Simulation summary

formula & symmetry & system & method & remark & result \\
\hline
gaseous SiCl2(NHtBu) & - & name: (tert-butylamido)dichlorosilicon & binary-encounter-Bethe (BEB) theory on G0W0 levels//ωB97X-D3(BJ) & not checked against measurements & total electron-impact ionization cross section at 70 eV 23.8 Å²; total electron-impact ionization cross section at 100 eV 22.9 Å²; total electron-impact ionization cross section at 200 eV 17.8 Å²; total electron-impact ionization cross section at 500 eV 10.3 Å²; total electron-impact ionization cross section at 1000 eV 6.18 Å² \\
chlorine-terminated m-HfO$_{2}$($\bar{1}$11) with a Cl surface density of 9.2 nm⁻² & - & reaction Hf* + 4 Cl* + 4 Htfac(g) → Hf vacancy + Hf(tfac)4(g) + 4 HCl(g) (tfac = trifluoroacetylacetonate) at a top Hf atom (originally bonded to 4 O and 3 Cl), 1.31 nm² surface cell & ωB97M-V//r²SCAN+rVV10 & r2SCAN+rVV10 missed its lab check on which materials etch; includes the strain of a crowded layer; may include a rearrangement of the surface & overall reaction energy per atom removed 0.26 eV \\
gaseous SnCl3 & - & name: tin trichloride & binary-encounter-Bethe (BEB) theory on G0W0 levels//ωB97X-D3(BJ) & not checked against measurements & total electron-impact ionization cross section at 70 eV 14.0 Å²; total electron-impact ionization cross section at 100 eV 13.2 Å²; total electron-impact ionization cross section at 200 eV 9.93 Å²; total electron-impact ionization cross section at 500 eV 5.59 Å²; total electron-impact ionization cross section at 1000 eV 3.32 Å² \\
Ruddlesden-Popper Sr5Ti4O13 & - & (001) film clamped to the lattice of LaNiO3, space group Ccce, the ideal Ruddlesden-Popper cell's axes a ≤ b & DFT (PBEsol) & the same calculation in r2SCAN+rVV10 missed its lab check; r2SCAN+rVV10 missed a lab check of how strain shifts anatase's soft mode & soft-mode frequency along a 131 cm-1; soft-mode frequency along b 131 cm-1; soft-mode frequency along c 97 cm-1; soft-mode share of the ionic permittivity along a 0.24; soft-mode share of the ionic permittivity along b 0.24; soft-mode share of the ionic permittivity along c 0.18 \\
diamond cubic Si & Fd-3m & Zn on Si's site next to interstitial Na, charge 0, spin 1/2, about Cs symmetry, nucleus: Si with 3 Si at 2.33 to 2.40 Å, 1 Zn at 2.45 Å and 1 Na at 2.73 Å, 4.02 Å from the atom with the most spin, mean of 2 alike & hybrid DFT (HSE06) & probably depends on the cell's size & net spin on the atom (in its Voronoi cell) 0.030 electrons; net s spin on the atom (in its PAW sphere) 0.001 electrons; net p spin on the atom (in its PAW sphere) 0.012 electrons; net d spin on the atom (in its PAW sphere) 0.001 electrons \\
dissociation of adsorbed Ir(acac)(CO)$_{2}$ into Ir(acac)(CO)* and CO* on iridium(111) bearing a C$_{2}$H$_{5}$ precoverage of 5.0 nm⁻² & - & 1.61 nm² cell, acac: acetylacetonate & harmonic transition-state theory on RPBE//rev-vdW-DF2 & may be too fast, as any rise to the separated fragments isn't counted; the reactant is unbound in this method, so this means little & log10 of the forward rate constant in s⁻¹ (200 °C) 10.4; log10 of the forward rate constant in s⁻¹ (300 °C) 10.9; log10 of the forward rate constant in s⁻¹ (400 °C) 11.2 \\
amorphous In-Ga-Zn oxide (In:Ga:Zn = 3:2:1) & - & Ga atom (bonded to 5 O; to 4 O without the defect; 2.36 Å from the defect) at interstitial H (charge -1; as a hydroxyl; nearest metals Ga at 2.4 Å, Ga at 2.5 Å, Zn at 2.5 Å, In at 2.7 Å and In at 2.7 Å) & DFT (r2SCAN) & not checked against measurements; a learned potential made the glass; it may ionize in a larger cell; metals trap two of the electrons, and in HSE06 such forms are almost never as stable as charge +1; without the cell's charged background, about 0.2 eV higher per unit of positive charge; with the core hole its sign may differ & initial-state Ga 1s binding-energy shift (relative to its element's mean in the defect-free film) 0.25 eV; initial-state Ga 1s binding-energy shift (relative to the same atom without the defect) -0.05 eV \\
a-In–Ga–Zn–O with cation ratio In:Ga:Zn = 10:1:1 & - & O atom (bonded to 2 In and 1 Ga; to 3 In and 1 Ga without the defect; 3.55 Å from the defect) at interstitial H (charge +1; as a hydroxyl; nearest metals Ga at 2.4 Å, In at 2.6 Å, In at 2.8 Å, In at 2.9 Å and Zn at 3.2 Å) & LAK on r²SCAN geometries & such values missed their lab check; a learned potential made the glass; includes a lasting rearrangement of the glass & quadrupole coupling C_Q of ¹⁷O 3.89 MHz \\
a-As$_{2}$Se$_{3}$ & - & reaction As-Se + NH3 → As-NH2 + H-Se of one molecule with one As-Se bond, single typical site: bond length 2.41 Å, As under attack with 3 Se neighbors, departing Se with 2 As neighbors and a bond angle of 94° & r²SCAN+rVV10 & a learned potential made the glass; other bonds change too & zero-point correction to the energy of the molecule beside the bond before it reacts (relative to the free gas and the empty glass) 0.12 eV \\
zinc-blende GaAs & F-43m & B on Ga's site next to interstitial H, charge -1, C3v symmetry, local vibrational mode: the highest of 4, mainly a stretch of B-H & HSE06 at r²SCAN's lattice & - & harmonic wavenumber (64-site cell, one k-point) 2444 cm-1 \\
H_i in a-In-Ga-Zn-O (In:Ga:Zn = 1:2:1) & - & 171-atom supercell, sample 2 & HSE06 (relaxed in HSE06) + transition-state theory with r²SCAN prefactors & a learned potential made the glass; the activation energy is too high, to judge by measurements & log10 of the defect's diffusivity in cm²/s (charge +1, at 100 °C) -19.1; log10 of the defect's diffusivity in cm²/s (charge +1, at 200 °C) -15.5; log10 of the defect's diffusivity in cm²/s (charge +1, at 300 °C) -13.2; log10 of the defect's diffusivity in cm²/s (charge +1, at 400 °C) -11.6 \\
InP (indium monophosphide) & F$\bar{4}$3m & ordered Mg-for-In substitution (1 per 8 In sites), neutral In$_{7}$MgP$_{8}$ supercell, space group F$\bar{4}$3m, (111)[11$\bar{2}$] shear, all other stress components relaxed & HSE06 on r²SCAN geometries & on a coarse k-mesh that may miss the band edges & band gap (from the highest filled to the lowest empty level, so zero if the guest adds carriers, at r2SCAN's highest stress) 0.00 eV \\
a-In–Ga–Zn–O with cation ratio In:Ga:Zn = 5:1:3 & - & In atom (bonded to 5 O; 3.83 Å from the defect) at an O vacancy holding one H (charge +1; as H on metal; the missing O was bonded to 2 In and 2 Zn; nearest metals In at 1.9 Å, Zn at 2.0 Å, Zn at 2.4 Å, In at 2.6 Å and Ga at 3.5 Å) & LAK on r²SCAN geometries & such values missed their lab check, which had only other elements; a learned potential made the glass & quadrupole coupling C_Q of ¹¹⁵In 272 MHz \\
non-crystalline In-Ga oxide of metal composition In:Ga = 3:1 & - & O atom (bonded to 4 In; 3.44 Å from the defect) at an O vacancy (charge 0; the missing O was bonded to 3 In and 1 Ga; nearest metals In at 1.8 Å, In at 2.0 Å, Ga at 2.1 Å, In at 2.7 Å and Ga at 3.7 Å) & LAK on r²SCAN geometries & such values missed their lab check; a learned potential made the glass; it may ionize in a larger cell & quadrupole coupling C_Q of ¹⁷O -3.19 MHz \\
polar orthorhombic (Pca21) HfO2 with Lu on 6.25% of the cation sites and compensating vacancies on 1.56% of the O sites & - & (111) film at -2% biaxial strain, one quasi-random Hf30Lu2O63 cell & DFT (PBEsol) & not checked against measurements & mean static permittivity (at fixed strain) 21.0; static permittivity normal to the film (at fixed strain) 22.0; mean optical permittivity 5.09; static permittivity along the long axis a (at fixed strain) 18.7; static permittivity along b (at fixed strain) 22.5; static permittivity along the polar axis c (at fixed strain) 21.8 \\
gas-phase dissociative electron attachment e⁻ + PtMe3(NH2) → PtMe3 + NH2⁻ & - & - & r²SCAN-D4//ωB97X-D3(BJ) & not checked against measurements & thermochemical threshold energy at 0 K 1.93 eV \\
the aqueous cleavage of the Si-N bond of Si(OSi(OH)3)(OH)2-NHSiH3 (a cluster model of nitride with silica on it) by F⁻ with NH4⁺ & - & 3 further explicit waters, etchant at 1 mol/L, its parts already together, associative path & ωB97M-V/SMD//B3LYP-D4 & this method missed its lab check & Gibbs energy of the reactant complex relative to the separated reactants (25 °C) 2.0 kJ/mol; Gibbs energy of the first transition state relative to the separated reactants (Si-F forms, 25 °C) 38.1 kJ/mol; Gibbs energy of the first intermediate relative to the separated reactants (adduct, 25 °C) 10.5 kJ/mol; Gibbs energy of the second transition state relative to the separated reactants (H transfer, 25 °C) 36.8 kJ/mol; Gibbs energy of the second intermediate relative to the separated reactants (adduct, 25 °C) 7.3 kJ/mol; Gibbs energy of the third intermediate relative to the separated reactants (adduct, 25 °C) 26.5 kJ/mol \\
one additional O atom incorporated in an amorphous TiB$_{2}$ matrix & - & mean across simulation boxes, uncorrected for zero-point motion & DFT (r2SCAN) & not checked against measurements; the glass itself settled at a saddle, which makes this unsure; an unconverged hop may be higher; a lower path may have been missed; for H in metallic glasses such barriers are mostly above the measured ones; a learned potential made the glass & activation energy of permeation (per atom, from triplet O2 gas) -0.26 eV \\
amorphous InGaZnO4 of low density (5.53 g/cm³) & - & O atom (neighbours Ga at 1.84 Å (which has 4 O), In at 2.07 Å (5 O), In at 2.15 Å (5 O)), defect-free, quenched sample 6, 1 eV broadening, energy scale calibrated to ZnO's measured peak & r²SCAN with a full core hole & such values missed their lab check; a learned potential made the glass & onset of the O K-edge absorption (where the cross-section reaches 0.25 Mb) 531.64 eV; centroid of the O K-edge absorption (over 528 to 548 eV) 538.56 eV; peak energy of the O K-edge absorption (1st of 5 peaks) 534.7 eV; peak energy of the O K-edge absorption (2nd of 5 peaks) 536.5 eV; peak energy of the O K-edge absorption (3rd of 5 peaks) 538.5 eV; peak energy of the O K-edge absorption (4th of 5 peaks) 544.7 eV \\
Al3Ti & I4/mmm & randomly placed Ti atoms on Al sites, D022 structure, 12.0 per 100 lattice sites, or 16% of the Al sites, begun with parallel moments, atoms at rest, averaged over directions, two spin channels in parallel & LDA + Kubo-Greenwood on PBEsol geometries & spin mixing could raise it; from only two cells; relaxed without spin & residual resistivity 176 μΩ cm; residual resistivity per defect concentration 15 μΩ cm per % of sites \\
solid Ga(C13H30N3S)(Me)2 (C13H30N3S has SMILES CC(C)(C)N=S(C)(=NC(C)(C)C)[N-]C(C)(C)C) & - & hypothetical P21/c molecular crystal with the packing of its Al counterpart, primitive cell with Z = 8, disorder represented by an ordered model & rev-vdW-DF2 & - & density 1.206 g/cm³; lattice constant along the unique axis 16.297 Å \\
wurtzite gallium mononitride & - & Zn interstitial, electrically neutral & hybrid DFT (HSE06) & - & on-site force constant of Zn (softest direction) 11.2 eV/Å²; on-site force constant of Zn (intermediate direction) 11.7 eV/Å²; on-site force constant of Zn (stiffest direction) 21.5 eV/Å² \\
substitutional Ga on an Hf site near the amorphous HfO$_{2}$/amorphous In$_{3}$GaZn$_{2}$O$_{8}$ interface & - & 0.7 Å deep in the a-HfO$_{2}$ layer measured from interface 2, bonded to 8 O & hybrid DFT (HSE06) & one site in one model; this method missed its lab check & transition level above valence band of amorphous In3GaZn2O8 (0/-1) 1.08 eV; transition level below conduction band of amorphous In3GaZn2O8 (0/-1) 1.18 eV; transition level above valence band of amorphous HfO2 (0/-1) 1.04 eV; transition level below conduction band of amorphous HfO2 (0/-1) 4.52 eV \\
(10$\bar{1}$0)-oriented β-Si$_{3}$N$_{4}$ covered by NH$_{2}$ and NH species at respective areal densities of 4.5 and 4.5 per nm² & - & etch step (*N)2SiF2 + HF(g) + H2O(g) → (*N)SiF3 + *NH + H2O(g) (HF breaking the Si-N back bond, with H2O as the proton's relay; once the site has reacted with 1 HF), 1.32 nm² surface cell & RPBE//r²SCAN+rVV10 & not checked against measurements; other bonds change too & reaction energy (from the separated reactants to the separated products, at the best site found) -0.79 eV \\
stepped 4H-SiC(000$\bar{1}$) surface with bilayer steps, H-terminated except at the reaction site & - & reaction CH3Cl(g) → CH3* + Cl* (dissociative adsorption) at two neighbouring atoms of a step's edge (bare Si and bare Si), 2.62 nm² surface cell & r²SCAN+rVV10 & not checked against measurements; a structure isn't fully relaxed; its electronic state is in doubt & reaction energy (from the separated reactants to the product) -4.67 eV \\
a 5-atom Sn cluster on W(110), with half a layer of O in threefold hollows (2×1) & - & unreacted with the surface & RPBE & the same calculation in r2SCAN+rVV10 missed its lab check; the flat form isn't level & energy of the heaped or upright form less the flat-lying form 0.40 eV \\
zircon-type hafnium(IV) silicate & - & substitutional La on the Hf site adjacent to the H interstitial, ground-state configuration in each charge state & DD-r²SCAN & not checked against measurements & lowest principal value of the elastic dipole (positive if it expands the crystal) (charge 0) 25.8 eV; middle principal value of the elastic dipole (positive if it expands the crystal) (charge 0) 28.7 eV; highest principal value of the elastic dipole (positive if it expands the crystal) (charge 0) 33.8 eV \\
non-crystalline In-Ga oxide of metal composition In:Ga = 2:1 & - & In atom (bonded to 5 O; 3.93 Å from the defect) at an O vacancy holding one H (charge -1; as H on metal; the missing O was bonded to 2 In and 1 Ga; nearest metals Ga at 1.8 Å, In at 2.0 Å, In at 2.4 Å, In at 3.4 Å and In at 3.5 Å) & DFT (r2SCAN) & such values missed their lab check, which had only other elements; a learned potential made the glass; it may ionize in a larger cell; metals trap two of the electrons, and in HSE06 such forms are almost never as stable as charge +1; includes a lasting rearrangement of the glass; the sign means little, as η is near 1 & quadrupole coupling C_Q of ¹¹⁵In 104 MHz; field-gradient asymmetry η 0.98 \\
cubic TaC (tantalum(IV) carbide) & Fm$\bar{3}$m & Rh interstitial migration & RPBE on r²SCAN geometries & not checked against measurements & migration barrier (in all three dimensions) 1.63 eV; solution energy at the highest saddle (against bulk Rh) 9.62 eV \\
one Ga atom on free-standing monolayer 1H-WSe2 with one Se vacancy in the upper face & - & - & rev-vdW-DF2 on r²SCAN+rVV10 geometries & the same calculation in r2SCAN+rVV10 missed its lab check & energy relative to an adatom on the pristine sheet (at its deepest site) -0.91 eV \\
the aqueous cleavage of the Si-N bond of Si(OSiH3)(NH2)2-NHSiH3 (a cluster model of silicon oxynitride) by F⁻ with NH4⁺ & - & 3 further explicit waters, etchant at 1 mol/L, its parts already together, associative path & r²SCAN-D4/SMD//B3LYP-D4 & this method missed its lab check & Gibbs energy of the product complex relative to the separated reactants (25 °C) -44.5 kJ/mol \\
cubic WN (tungsten mononitride) & Pm$\bar{3}$m & C interstitial, P_CH$_{4}$ = P_H$_{2}$ = 1 bar, solid solution only, compounds not considered & DFT (r2SCAN) & not checked against measurements; beyond the dilute limit, so only a formal value & log10 of the solubility in C atoms per host atom (800 °C) -0.7 \\